Calculated properties

single Ir adatom on Ir(111) with a 3:1 Ir:Cu mixed surface layer / r²SCAN+rVV10 (remark: the added element's arrangement is assumed) / distance to the nearest Ir atom (at the easiest hop's saddle): 2.35 Å / height above the clean surface's outermost atom (at the easiest hop's saddle): 1.63 Å / Bader charge (at the easiest hop's saddle): -0.13 e / magnitude of its Hirshfeld spin moment (at the easiest hop's saddle): 1.14 μB